When a neutral F vacancy (2-fold site) in Y3SiF5 (space group P-62m) (27-atom cell) is calculated with DFT (PBEsol) (remark: doubtful), the net spin magnetization integrated over the cell is 0.334 μB and the largest single-site spin moment (m_max) is 0.064 μB.

When a (0001)-oriented hexagonal gadolinium oxide surface (space group P-3m1) (17.5 Å film) is calculated with HSE06+D3(BJ), the valence band maximum below the vacuum level is 6.90 eV.

We ran PET-OMat-S (machine-learned potential) on the (010) surface of Ga2AlPAs2 (space group Imm2) (12.0 Å film) and found that its γ_surf is 0.56 J/m2.

We ran PBE+D3(BJ) on an isolated sheet of InTe (indium monotelluride) (space group R3m) (1 layer) and found that its valence band maximum below the vacuum level is 5.47 eV.

When TaSi4C5 (space group Imm2) is calculated with DFT (PBEsol), the unit-cell edge length a is 3.108 Å, the b lattice parameter is 15.96 Å and the unit-cell edge length c is 4.439 Å.

When the Sb_{Ga}^0 defect (next to 4 Sb) in Ga3AsSb2 (space group I-4m2) (30-atom cell) is calculated with DFT (PBE), the computed E_LUMO − E_HOMO is 0.000 eV.

When a (11-20)-oriented FeNi surface (space group P-6m2) (7.5 Å film) is calculated with MACE-MPA-0 (machine-learned potential), the γ_surf is 2.56 J/m2.

When the (110) surface of MoGeSi (space group I4mm) (4.6 Å film) is calculated with MACE-MPA-0 (machine-learned potential), the γ_surf is 1.55 J/m2.